Calculated properties

Compound, Symmetry, Case, Theory, Remark, Result
USiS (100), No. 129, d_slab = 5.6 Å, PBEsol, -, average nearest-neighbour interatomic distance 2.579 Å; slab thickness d between the centres of the outermost atoms 3.784 Å; shortest interatomic distance 2.493 Å
Si3CGe2 (11-20), No. 156, d_slab = 7.3 Å, LDA, -, density of electronic states g(E) within roughly 0.2 eV on either side of the Fermi level 0.189 states/eV per atom
La2ZnIn (110), No. 123, d_slab = 8.0 Å, r²SCAN, -, average nearest-neighbour interatomic distance 3.237 Å; slab thickness d between the centres of the outermost atoms 5.312 Å; shortest interatomic distance 3.160 Å
Zr2GaC, No. 160, -, PBEsol, -, formation energy -0.78 eV per atom
In3Ga3P4As2, No. 25, "neutral In vacancy defect (Vac_In) (next to 2 As and 2 P), 24 atoms per supercell", PBEsol, -, calculated E_LUMO − E_HOMO 0.000 eV
V3Mo, Immm, -, PBEsol, without LO-TO splitting, ω_max(Γ) 294 cm^-1
HfSn4S2Se8, No. 156, "Ti on the Sn site (Ti_Sn) (site 2 of 4), site fraction 1/12", r2SCAN+rVV10, -, unit-cell edge length a 3.768 Å; length of lattice vector c 30.78 Å; average distance from the impurity site to the 6 nearest atoms 2.607 Å; relative change in volume per atom -0.749 %
NbRuAl2, P4/mmm, -, HSE06, -, density of electronic states g(E) within roughly 0.4 eV on either side of the Fermi level 0.380 states/eV per atom; Voigt–Reuss–Hill shear modulus 111.1 GPa; VRH Young's modulus 276.9 GPa; second-order elastic constant C11 352.6 GPa; second-order elastic constant C12 101.8 GPa; second-order elastic constant C13 113.5 GPa
Ag8CuIn5, P3m1, "Zn substituting for Ag (site 6 of 8), 12.5% Zn", PBEsol+D3(BJ), -, density of electronic states g(E) within roughly 0.4 eV on either side of the Fermi level 0.330 states/eV per atom
LaH2I, P-3m1, "sheet, 2 layers", r2SCAN+D3(BJ)+SOC, -, energy of cleavage 0.25 J/m2
RbLiSnF6 (11-20), No. 149, d_slab = 8.1 Å, SOGGA, doubtful: it includes the strain energy of another functional's geometry, surface energy γ 0.69 J/m2
VPdS2, No. 187, "neutral S vacancy defect (Va_S), 36-atom supercell, referenced to the pure elements", HSE06, doubtful: it includes the strain energy of another functional's geometry, E_f 3.24 eV
Tl2ReBr6, No. 12, -, HSE06, not the ground state, conduction-band effective mass 0.78 m_0
Zr3Ni4BiAsSb2, No. 23, -, HSE06, -, "E_mix (ref. Zr3Ni4Bi2Sb2 and Zr3Ni4As2Sb2, both I-42m) 11.04 meV atom⁻¹"
LaRh2B2N, No. 139, "neutral La vacancy defect (Vac_La), 30-atom supercell, referenced to the pure elements", r²SCAN, -, E_f 4.62 eV
BeP2 (001), No. 92, d_slab = 17.0 Å, LDA, -, VBM depth below vacuum 5.57 eV